Simulation summary

NiSi in #59, In substituting for Si (In_Si), 1 in 16 by SevenNet-0 (machine-learned potential) (remark: doubtful: it relaxed to a cell whose proportions differ from the given one's by over 8%) → ΔE_sub 1.42 eV
SrScCuSSe2 in #63, (110) facet, 3.7 Å film by hybrid DFT (HSE06) → calculated E_g (direct) 1.995 eV